First-principles data

trigonal Se4TaZr [No. 164], on the lattice of ZrPtSe4 by PBE+D3(BJ) -> resistivity times mean free path, ρλ (along c) 224.4 10⁻¹⁶ Ω m²